Calculated properties

MnS₂Se₆Ti₃ in C2/m (element: Mg) was studied in r²SCAN+rVV10, where its capacity on filling it with Mg equals 70 mAh/g.